{"formula": "diamond cubic Si", "sg": "Fd-3m", "case": "Ir on Si's site, in its lowest form at each charge", "xc": "DFT-HSE06", "remark": "the spin is unsure", "change in defect formation energy at -1.5% volumetric strain under hydrostatic deformation, charge state -1, Fermi level at the VBM [meV]": -40, "change in defect formation energy at +1.5% volumetric strain under hydrostatic deformation, charge state -1, Fermi level at the VBM [meV]": 37, "formation energy shift for q = -1 at EF = EV under -2% in-plane biaxial strain on (001), energetically preferred orientation [meV]": -366, "formation energy shift for q = -1 at EF = EV under +2% in-plane biaxial strain on (001), energetically preferred orientation [meV]": -268, "change in defect formation energy at -1% strain under uniaxial stress along [110] for charge state -1, most favorable orientation, Fermi level at the VBM [meV]": -140, "change in defect formation energy at +1% strain under uniaxial stress along [110] for charge state -1, most favorable orientation, Fermi level at the VBM [meV]": -145}